DFT results

Calculations on F adsorbed on clean Cu(100), coverage 3.9 nm⁻² (lateral cell area of 1.01 nm²) with r2SCAN+rVV10 (remark: from a provisional projection) yield a mean F-Cu ICOHP for added F bonded to 2 Cu of -1.55 eV and a mean ICOBI per F–Cu bond, added F with 2 Cu neighbours of 0.16.